Simulation summary

Within r2SCAN ΔSCF on r2SCAN+rVV10 geometries, a surface Ta atom (bonded to 5 N, and to N of the adsorbate; 0.6 Å below the adsorbate-free surface's top heavy atom) beside intact adsorbed SiMe3(NMe2) on clean, distorted cubic TaN(100) surface (at a coverage of 0.65/nm²) (remark: its lab check passed, but had no case like this; the thin slab distorts; the surface is metastable, as it has a lower form; the slab is probably too thin, so it may be 0.4 eV off; its calibration, in a metal, may not carry over; at best metastable, as a reacted form is lower) is found to have a Ta 4f7/2 binding energy (referenced to the Fermi level, calibrated to one measured line) of 24.03 eV.